Simulation summary

| Compound | Space group | Functional | Remark | Calculated bandgap energy [eV] | experiment |
|---|---|---|---|---|---|
| Cs₂SiAs₂ | P4₂/mcm | HSE06 hybrid DFT | - | 1.55 | - |
| Ag₂HgSiSe₃S | Cm | HSE06 hybrid DFT | - | 1.22 | - |
| scandium indium oxide Sc₃InO₆ | Ia3̄ | HSE06 hybrid DFT | - | 4.70 | - |
| Li₁₈CaMg₂Hf₆Zr₆N₂₄ | P3̄m1 | HSE06 hybrid DFT | - | 2.14 | - |
| CuAlI4 | I-4 | HSE06 hybrid DFT | - | 3.84 | - |
| chalcopyrite lithium indium telluride | I4̄2d | HSE06 with spin-orbit coupling | - | 2.02 | band gap = 1.5 eV (tetragonal, direct) |
| Zn₉O₈(OH)F | Pm | HSE06+D3 | - | 2.70 | - |
| chalcopyrite cadmium silicon arsenide | I4̄2d | DD-r2SCANH with spin-orbit coupling | - | 1.45 | band gap = 1.6 eV (chalcopyrite, 298 K) |
| Zn₂PI | I4̄2d | HSE06 hybrid DFT | - | 2.85 | - |
| bismuth iron oxide BiFeO₄ | P2/c | r2SCAN+U | - | 0.56 | - |
| indium gallium oxide InGaO₃ | Pna2₁ | HSE06 hybrid DFT | - | 3.31 | InGaO3 (β-Ga2O3 type, C2/m): band gap = 3.3 eV (approximate) |
| cadmium palladium telluride Cd₁₆PdTe₁₆ | I4̄3m | HSE06 hybrid DFT | - | 1.19 | - |
| Yb₃Al₂Si₃O₁₂ | Ia3̄d | HSE06 hybrid DFT | - | 1.86 | - |
| intermetallic Ni₂PdPt₂ | R3̄m | r2SCAN meta-GGA | - | 0.00 | - |
| TlBO₃ | R3̄c | HSE06 hybrid DFT | - | 2.31 | - |
| CaUZr22O24N16 | Pm | r2SCANh | - | 2.68 | - |
| Na₂HgGeO₄ | C2/c | HSE06 hybrid DFT | - | 2.58 | - |
| BiCuOI₂ | P4/nmm | HSE06+D3 | - | 1.06 | - |
| europium tantalum oxide EuTa₇O₁₉ | P6₃22 | HSE06 hybrid DFT | - | 2.77 | - |
| intermetallic RhIrPt | P4/nmm | r2SCAN meta-GGA | - | 0.00 | - |
| Cd₅Zn(SH)S₅Cl | Pmn2₁ | HSE06 hybrid DFT | - | 2.47 | - |
| Rh₁₅Ir(BO₃)₁₆ | R3̄ | B3LYP | - | 2.90 | - |
| V₂Si₄O₁₃ | C2 | r2SCAN+U | - | 3.64 | - |
| lanthanum praseodymium aluminum nitride LaPr₂AlN₄ | Ima2 | r2SCAN+rVV10 | 4f levels left out | 1.10 | - |